DFT results

orthorhombic Ga5Ni3Zr2 (Cmc21, No. 36) by DFT (r2SCAN) => formation enthalpy -0.58 eV per atom
chalcopyrite zinc silicon arsenide (I-42d, No. 122) by r2SCAN+rVV10 => formation enthalpy -0.27 eV per atom [observed: formation enthalpy = -92.9 kJ/mol]
trigonal LaSrTe2 (P-3m1, No. 164) by DFT (r2SCAN) => formation enthalpy -1.93 eV per atom
cubic ZrCu4Se4 (P-43m, No. 215) by DFT (r2SCAN) => formation enthalpy -0.59 eV per atom
YSc2Al (Immm) by DFT (r2SCAN) => formation enthalpy -0.23 eV per atom
hexagonal AlSc3C2 (P63/mmc, No. 194) by DFT (r2SCAN) => formation enthalpy -0.48 eV per atom
cubic Sr3PN (Pm-3m, No. 221) by DFT (r2SCAN) => formation enthalpy -0.98 eV per atom
orthorhombic SnAg2Se2S (Cmc21, No. 36) by r2SCAN+rVV10 => formation enthalpy -0.27 eV per atom
SrMg2O3 (Cmc21) by DFT (r2SCAN) => formation enthalpy -2.85 eV per atom
tetragonal MgK2F4 (I4/mmm, No. 139) by DFT (r2SCAN) => formation enthalpy -3.40 eV per atom
CsSc2Cl7 (P21/m) by r2SCAN+rVV10 => formation enthalpy -2.51 eV per atom
monoclinic V2InO6 (C2/m, No. 12) by hybrid DFT (HSE06) => formation enthalpy -2.23 eV per atom
Cu7V6O19 (P-1) by r2SCAN+U => formation enthalpy -1.75 eV per atom
orthorhombic Th5SiSe4 (Immm, No. 71) by DFT (r2SCAN) => formation enthalpy -1.58 eV per atom
hexagonal vanadium digermanide (P6222, No. 180) by DFT (r2SCAN) => formation enthalpy -0.13 eV per atom
orthorhombic V3BO6 (Pnma, No. 62) by r2SCAN+U => formation enthalpy -2.58 eV per atom
trigonal tellurium (P3121, No. 152) by DFT (r2SCAN) => formation enthalpy 0.00 eV per atom [observed: Te (amorphous): formation enthalpy = 2.7 kcal/mol (298 K, relative to crystalline Te)]
rhombohedral GaCo4Mn3 (R-3m, No. 166) by DFT (r2SCAN) => formation enthalpy -0.18 eV per atom
cubic CdPb3Se4 (Pm-3m, No. 221) by r2SCAN+rVV10 => formation enthalpy -0.62 eV per atom
α-aluminum oxide by hybrid DFT (HSE06) => formation enthalpy -3.15 eV per atom [observed: formation enthalpy = -1675.7 kJ/mol (rhombohedral, 298 K)]
monoclinic sodium cuprate(III) (C2/m, No. 12) by DFT (r2SCAN) => formation enthalpy -1.16 eV per atom
tetragonal CuBS2 (I-42d, No. 122) by r2SCAN+rVV10 => formation enthalpy -0.46 eV per atom
CsSi2O4(OH) (C2/m) by DFT (r2SCAN) => formation enthalpy -2.58 eV per atom
triclinic Ni3Na2O5 (P-1, No. 2) by r2SCAN+U => formation enthalpy -1.23 eV per atom